Formula & Space group & Theory & Result \\
\hline
Ca2Pt6As & C2/m & r²SCAN & maximum ρλ over the transport axes 20.6 ×10⁻¹⁶ Ω m² \\
Ag₂YGe₂ & I4/mmm, no. 139 & r²SCAN & maximum ρλ over the transport axes 24.3 ×10⁻¹⁶ Ω m² \\
Ge11Si18As3 & P1 & r²SCAN & maximum ρλ over the transport axes 85.4 ×10⁻¹⁶ Ω m² \\
Sn₃Ca₅H & I4/mcm, no. 140 & r²SCAN & maximum ρλ over the transport axes 60.6 ×10⁻¹⁶ Ω m²; transport spin polarization Pt -39 % \\
V₂Ta₂TiB₆ & Cmmm, no. 65 & r²SCAN & maximum ρλ over the transport axes 24.0 ×10⁻¹⁶ Ω m² \\
Au₂Sb₃ & R-3m, no. 166 & r2SCAN+rVV10 & maximum ρλ over the transport axes 12.5 ×10⁻¹⁶ Ω m² \\
BaMo6S8 & R-3 & r²SCAN & maximum ρλ over the transport axes 186 ×10⁻¹⁶ Ω m²; transport spin polarization Pt -35 % \\
GaSr₄Ge₃ & Pmm2, no. 25 & r²SCAN & maximum ρλ over the transport axes 809 ×10⁻¹⁶ Ω m² \\
ZrLaSb₃ & Pbcm, no. 57 & r2SCAN+rVV10 & maximum ρλ over the transport axes 131 ×10⁻¹⁶ Ω m² \\
Sn₂IrRhSr & P4/nmm, no. 129 & r²SCAN & maximum ρλ over the transport axes 51.1 ×10⁻¹⁶ Ω m² \\
Al₂GaZnAg & P2₁/m, no. 11 & r²SCAN & maximum ρλ over the transport axes 14.5 ×10⁻¹⁶ Ω m² \\
Mn₂Ta & P6₃/mmc, no. 194 & r²SCAN & maximum ρλ over the transport axes 27.1 ×10⁻¹⁶ Ω m² \\
Ba₂GeSi₃ & Fmmm, no. 69 & r²SCAN & maximum ρλ over the transport axes 52.6 ×10⁻¹⁶ Ω m² \\
Mg8NiSn2 & Immm & r²SCAN & maximum ρλ over the transport axes 26.6 ×10⁻¹⁶ Ω m² \\
V3WCr2 & P4/mmm & r²SCAN & maximum ρλ over the transport axes 21.5 ×10⁻¹⁶ Ω m² \\
Bi₅AuBa₂ & I4mm, no. 107 & r2SCAN+rVV10 & maximum ρλ over the transport axes 34.2 ×10⁻¹⁶ Ω m² \\
Zr₃P₂ & Pnma, no. 62 & r²SCAN & maximum ρλ over the transport axes 39.8 ×10⁻¹⁶ Ω m² \\
La3Pd3Zn & Cmcm & r²SCAN & maximum ρλ over the transport axes 31.0 ×10⁻¹⁶ Ω m² \\
Nb6CrRu & I4/mmm & r²SCAN & maximum ρλ over the transport axes 14.5 ×10⁻¹⁶ Ω m² \\
Sc₈CP₃Se₃ & R-3m, no. 166 & r²SCAN & maximum ρλ over the transport axes 36.4 ×10⁻¹⁶ Ω m² \\
YScIr2Ge4 & Immm & r²SCAN & maximum ρλ over the transport axes 43.9 ×10⁻¹⁶ Ω m² \\
PtRhSr₂ & Amm2, no. 38 & r²SCAN & maximum ρλ over the transport axes 53.2 ×10⁻¹⁶ Ω m² \\
SnGa₂Ti₅ & I4/mcm, no. 140 & r²SCAN & maximum ρλ over the transport axes 24.3 ×10⁻¹⁶ Ω m²; transport spin polarization Pt 25 % \\
AlAu₆Zr₂ & C2/m, no. 12 & r²SCAN & maximum ρλ over the transport axes 31.4 ×10⁻¹⁶ Ω m² \\
Al₂TiGe & I4/mmm, no. 139 & r²SCAN & maximum ρλ over the transport axes 18.9 ×10⁻¹⁶ Ω m² \\
PtY₄TeS₂ & P2/m, no. 10 & r²SCAN & maximum ρλ over the transport axes 30.1 ×10⁻¹⁶ Ω m² \\
Sc2Rh4GeSi & Amm2 & r²SCAN & maximum ρλ over the transport axes 17.9 ×10⁻¹⁶ Ω m² \\
Ca2Au2Zn3 & C2/m & r²SCAN & maximum ρλ over the transport axes 26.7 ×10⁻¹⁶ Ω m² \\
InZr₂Y & Cmcm, no. 63 & r²SCAN & maximum ρλ over the transport axes 68.8 ×10⁻¹⁶ Ω m² \\
In₂Au₈Ca & C2/m, no. 12 & r²SCAN & maximum ρλ over the transport axes 19.5 ×10⁻¹⁶ Ω m² \\
Pd₃NiTiZrHfAs₄ & Pm, no. 6 & r²SCAN & maximum ρλ over the transport axes 313 ×10⁻¹⁶ Ω m² \\
ScHf2InC & P4/mmm & r²SCAN & maximum ρλ over the transport axes 17.4 ×10⁻¹⁶ Ω m² \\